Computed values

- FeNaCs2Br6 in I4/mmm, No. 139, Ra-on-Cs substitution, 1-in-6 replacement: DFT-PBEsol (remark: not the ground state) substitution energy -2.27 eV
- Pt3Ni5 in Cmmm, Pd substituting for Pt (next to 8 Ni and 4 Pt), 1 in 12: DFT-PBEsol substitution energy 0.21 eV
- ReSrF6 in Fm-3m, No. 225: DFT-PBEsol (remark: doubtful) mean electron effective mass 3.42 m_e
- dimagnesium silicate in P-3m1, No. 164, Ta-on-Mg substitution (site 1 of 2), 1-in-8 replacement: LAK (remark: doubtful: it includes the strain energy of another functional's geometry) substitution energy 4.42 eV
- Ga2Ir3La3(010) slab in Cmcm, No. 63, 11.8 Å thick layer: PET-OMat-S (machine-learned potential) surface energy 0.69 J/m2
- ilmenite-type ZnSiO3 in R-3, Pb substituting for Zn, 1 in 14: DFT-r2SCAN calculated widest gap near the Fermi level 3.063 eV, calculated gap between filled and empty levels 3.063 eV
- TiCeGe(100) slab in I4/mmm, No. 139, 4.0 Å thick layer: DFT-r2SCAN net magnetic moment 0.96 μB/atom
- ScGeSbTe4 in P1, No. 1, neutral vacancy on the Te sublattice (next to 2 Ge and 3 Sb), 28-site supercell, all Δμ = 0 relative to the elemental phases: PET-MAD-S 1.6 (machine-learned potential) formation energy 1.21 eV
- CuYP in I41md, No. 109: DFT-HSE06 density of states within about 0.2 eV of the Fermi level 0.339 states/eV per atom
- In4GaAl2As7 in Cm, Sb substituting for As (site 3 of 7), 1 in 21: DFT-HSE06 calculated widest gap near the Fermi level 1.025 eV, calculated gap between filled and empty levels 1.025 eV
- monostrontium ruthenate in I4/mcm, No. 140, Al-on-Ru substitution, Al doping level: 25%: rMS-RPBEl density of states within about 0.4 eV of the Fermi level 0.259 states/eV per atom, spin polarisation near the Fermi level -17.01 %, net spin moment of the cell 6.955 μB, largest spin moment on one atom 1.632 μB
- ordered FeSc2Si1.5Ge0.5 in Cm, No. 8: DFT-HSE06 (remark: doubtful: it includes the strain energy of another functional's geometry) formation energy -0.48 eV/atom